Computed values

LAK on r2SCAN geometries run on 4H-SiC (P63mc) with N on 1.56% of the Si sites (7.6×10²⁰ cm⁻³), periodic array of neutral dopants, site beside 4 C (quasi-cubic), at the undoped r2SCAN lattice, site symmetry m, no spin-orbit coupling (remark: not checked against measurements; another form is close in energy, and other methods may prefer it; the valence band edge is ill-defined) finished: shift on doping of the lowest level into which the valence band edge splits (minority spin) = -0.227 eV, spectral weight of the lowest level into which the valence band edge splits (minority spin) = 20 %, shift on doping of the second-lowest level into which the valence band edge splits (minority spin) = 0.005 eV, spectral weight of the second-lowest level into which the valence band edge splits (minority spin) = 49 %, shift on doping of the third-lowest level into which the valence band edge splits (minority spin) = 0.497 eV, spectral weight of the third-lowest level into which the valence band edge splits (minority spin) = 21 %
rev-vdW-DF2 run on atomic Mo adsorbed on Mo(110) precovered with 4.5 CN per nm², surface cell area 1.12 nm² finished: net Bader charge on the adsorbate = 0.63 e, work function change on adsorption = -0.36 eV, highest harmonic wavenumber of the adsorbate = 257 cm-1